Computed values

Within r²SCAN+rVV10, Pm-3m ScPt3(110) on F-43m CdS(110) (remark: this method failed a lab check: work of separation) is found to have an interfacial work of separation of 2.08 J/m^2.